Simulation summary

junction between ZnTe and InAlAs (In fraction 0.875), coherently strained to (110)-oriented ZnTe
functional: HSE06 with spin–orbit coupling
VBO (ZnTe relative to In$_{0.875}$Al$_{0.125}$As): -0.090 eV
computed bandgap of ZnTe: 1.989 eV
computed bandgap of In$_{0.875}$Al$_{0.125}$As: 0.455 eV

SiGe(001)/V$_3$Si interface
functional: r2SCAN
energy per unit interface area: 1.06 J/m²